Computed values

## m-ZrO2(-111) fluorinated to 18.0 F per nm², reaction Zr* + 4 F* + Zn(C2H5)2(g) → Zr vacancy + ZrF3(C2H5)(g) + ZnF(C2H5)(g) at a top Zr atom (originally bonded to already come out onto the surface, 6.4 Å from its site, and has 6 F), surface: rebuilt, cell area: 1.33 nm²
rev-vdW-DF2//r2SCAN+rVV10 results
remark: r2SCAN+rVV10 missed its lab check on which materials etch; the surface has many rebuilt forms, and lower ones may exist; the surface is metastable, as it has a lower form
ΔE_overall per atom removed: 3.13 eV

## CH2CO adsorbed on the Rh(211) surface
detailed balance with unit sticking on rev-vdW-DF2 results
remark: this method missed its lab check on binding energies
log10 of the desorption rate constant in s⁻¹ at 200 °C: -3.7
log10 of the desorption rate constant in s⁻¹ at 300 °C: 0.1
log10 of the desorption rate constant in s⁻¹ at 400 °C: 2.8

## intermediate in the aqueous cleavage of the Si-O bond of SiH(OSiH3)2-OSiH3 (a cluster model of hydrogen silsesquioxane) by F⁻, 3 further explicit waters, etchant at 1 mol/L, associative path; at this point: adduct
ωB97M-V/SMD//B3LYP-D4 results
Wiberg bond index (WBI) for the Si-O bond to the departing group: 0.51
IAO-derived charge of the silicon center: 1.64 e
net atomic charge of the leaving O from IAO population analysis: -1.01 e
WBI(Si–F, new bond): 0.43

## rutile TiO2, (100) film strained 50% of the way to the lattice of SnO2, space group Pnn2, the ideal rutile cell's axes
r2SCAN+rVV10 results
remark: not checked against measurements; the cell is polar, so this may be a frozen ferroelectric's response; undoped rutile TiO2 comes out much too soft
formal-charge ionic polarization: 31.3 μC/cm²

## interstitial H in the HfO2/Si(001) interface region, d = 3.7 Å into Si from interface 1, upper HfO2/Si(001) face, 2-fold Si coordination for q = +1, 1-fold for q = -1
TASK results
remark: one site in one model; a metastable level in HSE06; the same calculation in HSE06 missed its lab check
defect level (+1/0) above E_V of silicon: 0.64 eV

## gaseous SiCl(NH2)2, name: diamidochlorosilicon
ωB97M-V//ωB97X-D3(BJ) results
Si 3p character of the orbital vacated on vertical ionization: 35 %
Si 3s character of the orbital vacated on vertical ionization: 23 %
N 2p character of the orbital vacated on vertical ionization: 18 %
Cl 3p character of the orbital vacated on vertical ionization: 12 %
fraction of the orbital vacated by vertical ionization not spanned by the occupied free-atom shells: 5 %
r.m.s. radius of the orbital that loses an electron on vertical ionisation: 1.8 Å

## splitting of a free CrCl2 molecule into neutral CrCl and Cl fragments
ωB97M-V//ωB97X-D3(BJ) results
remark: not checked against measurements
bond cleavage energy at 0 K: 3.81 eV

## a-InGaZnO4 obtained at a quenching rate of 270 K ps⁻¹, O atom (of those within 4 Å) whose 1s level changes most at an O vacancy (charge 0)
r2SCAN with half a core hole results
remark: such values missed their lab check; a learned potential made the glass; some sites aren't minima in HSE06; some sites include a lasting rearrangement of the glass
O K-edge onset (σ = 0.25 Mb, 1 eV broadening, calibrated to expt. ZnO peak, avg. of 16 sites): 531.53 eV
oxygen K-edge X-ray absorption threshold, lowest of 16 sites, taken where the cross section reaches 0.25 Mb with 1 eV broadening and calibration against the measured peak of ZnO: 530.65 eV
maximum O K-edge absorption onset over 16 sites (cross-section threshold 0.25 Mb, 1 eV broadening, calibrated to the measured ZnO peak): 532.44 eV
standard deviation (1σ) of the O K-edge absorption onset over 16 sites: 0.57 eV
normalized first moment of the O K-edge absorption spectrum over 528–548 eV (1 eV broadening, calibrated to the measured ZnO peak, 16-site average): 538.73 eV
O K-edge absorption centroid (528–548 eV, 1 eV broadening, calibrated to the measured ZnO peak, minimum over 16 sites): 538.37 eV